DFT results

| crystal | case | theory | remark | solute segregation energy, referenced to a substitutional site in bulk Ru (negative values favour segregation) [eV] |
|---|---|---|---|---|
| S impurity at the hcp-Ru Σ13(31-40)[0001] STGB | on the most open Ru site of the GB, 1 solute/0.83 nm² | r2SCAN meta-GGA | this method missed its lab check | -1.19 |